First-principles data

Compound	Symmetry	System	Functional	Result	measured
SrScAu2Ga2	P-3m1	on the lattice of SrYAu2Ga2	DFT-PBEsol	lowest Γ-point phonon frequency excluding acoustic modes (imaginary reported as negative) 56.64 cm⁻¹	-
S	Cmcm, #63	-	r²SCAN+D3(BJ)	lowest Γ-point phonon frequency excluding acoustic modes (imaginary reported as negative) 62.47 cm⁻¹	-
Al3P2Sb	Imm2, #44	-	DFT-PBEsol	lowest Γ-point phonon frequency excluding acoustic modes (imaginary reported as negative) 82.69 cm⁻¹	-
C3Nb3TaW2	P3m1, #156	-	PET-MAD-S 1.6 (machine-learned potential)	lowest Γ-point phonon frequency excluding acoustic modes (imaginary reported as negative) 40.82 cm⁻¹	-
CaO4W	I4_1/a, #88	+1% uniaxial strain along [001]	DFT-PBEsol	lowest Γ-point phonon frequency excluding acoustic modes (imaginary reported as negative) 74.60 cm⁻¹; mean high-frequency relative permittivity 3.908; n_avg (long-wavelength limit, mean over directions) 1.977; birefringence n_∥ − n_⊥ relative to the optic axis 0.022	unstrained CaO4W (I41/a): electronic permittivity 3.4 (in the basal plane); unstrained CaO4W (scheelite, I41/a): size of the birefringence 0.017 (at 589 nm); unstrained CaO4W (tetragonal, I41/a): refractive index 1.92 (anisotropic)
Li2SrTe2	I4/mmm, #139	-	DFT (LDA)	lowest Γ-point phonon frequency excluding acoustic modes (imaginary reported as negative) 71.69 cm⁻¹	-
ordered Ba0.25Sr0.5Ca0.25Te	P2/m, #10	+1% biaxial strain in the (100) plane	DFT-PBEsol	lowest Γ-point phonon frequency excluding acoustic modes (imaginary reported as negative) 44.93 cm⁻¹; mean high-frequency relative permittivity 6.388; n_avg (long-wavelength limit, mean over directions) 2.527	-
In3AlP3As	Cm	on the lattice of In3AlP3Sb	PET-OMat-S+D3(BJ) (machine-learned potential)	lowest Γ-point phonon frequency excluding acoustic modes (imaginary reported as negative) 49.93 cm⁻¹	-